Calculated properties

With r2SCAN, we obtain for Ca2Si5N8 (space group Cc) a rms displacement at 298 K (Ca, a) of 0.082 Å, a rms displacement at 298 K (Ca, b) of 0.077 Å, a rms displacement at 298 K (Ca, c) of 0.099 Å, a rms displacement at 298 K (Si, a) of 0.056 Å, a rms displacement at 298 K (Si, b) of 0.055 Å and a rms displacement at 298 K (Si, c) of 0.054 Å.
With r2SCAN+U and HSE06, we obtain for MnO(OH) (space group Pnma) a strongest infrared line of 2891 cm-1, a strongest infrared line's intensity of 3745 km/mol, a total infrared intensity of 5880 km/mol and a highest polar longitudinal frequency of 3115 cm-1.
Calculations on hole carriers in gold monofluoride (AuF) (space group P21/m, no. 11) with r2SCAN with spin–orbit coupling (remark: The undoped crystal's own electrons and holes change the coefficient by 10 μV/K or more up to 10²⁰ per cm³ at 300 K, up to 10²⁰ at 600 K and up to 10²⁰ at 900 K, and the second set's often at heavier doping and lower temperature too. Those values hang on the overlap, and on giving electrons and holes the same relaxation time. r2SCAN can close a real gap. HSE06 gives these bands a gap of 0.23 eV) yield a highest power factor over relaxation time (300 K) of 2.9 ×10¹⁰ W/(m K² s), a highest power factor over relaxation time (600 K) of 6.3 ×10¹⁰ W/(m K² s) and a highest power factor over relaxation time (900 K) of 8.8 ×10¹⁰ W/(m K² s).
Calculations on Sr2CaBN3 (space group P4/mmm) with r2SCAN yield an isochoric specific heat at 298 K of 0.512 J/(g K).